| formula | symmetry | system | theory | remark | result |
|---|---|---|---|---|---|
| PbCuSeF | P4/nmm | - | PBEsol | - | elastic stiffness constant C13 62.23 GPa; elastic stiffness constant C33 80.12 GPa; elastic stiffness constant C44 21.14 GPa; VRH Poisson's ratio 0.366; longitudinal wave speed cL in a polycrystal 3.459 km/s; polycrystalline shear wave velocity 1.591 km/s |
| PbSnZn2S4 | R3m | - | LDA | - | formation enthalpy -0.58 eV atom⁻¹ |
| PbCdSSe | P2/m | - | OFR2 | - | N(E) within ~0.2 eV of EF 0.134 states/eV per atom |
| ordered Ga0.4Al0.6As0.2Sb0.8 | Cm | +2% uniaxial strain along [010], other dimensions held | HLE17 | - | calculated minimum direct band gap 0.595 eV |
| Ir2CoPt | P4mm | spins parallel | r2SCAN | - | net spin moment 0.46 μB per atom |
| PtSCl2 | P-1 | +2.4% biaxial strain in the (100) plane | vdW-DF-C09 | - | strain energy per atom 3.169 meV/atom; half-trace of the in-plane stress tensor (compression negative) 0.976 GPa |
| W2MoSiC4 | P3m1 | P3m1 order with 30% unlike pairs | LAK | doubtful: it includes the strain energy of another functional's geometry | ΔE relative to the P3m1 ordered structure (20% unlike pairs) 3.566 meV/atom |
| In2Ti2Al3Sb7 | R3m | - | PBEsol | - | net spin moment 0.04 μB per atom |
| MnRh5Cu2 | I4/mmm | -0.8% biaxial strain in the (100) plane | PBEsol+DMFT | - | maximum PM-phase persistent d-shell moment 3.185 μ_B; largest instantaneous d-shell magnetic moment 3.483 μ_B |
| rhombohedral perovskite KNbO3 | - | -1.5% biaxial strain in the (11-20) plane | WC | - | calculated minimum direct band gap 2.526 eV |
| LaCoGa2 | Cmcm | - | PET-OMat-S (machine-learned potential) | - | bulk modulus B0 78 GPa |
| Sn2BO3Br | P321 | - | LAK | - | orientationally averaged effective hole mass (harmonic average) 1.155 m_0 |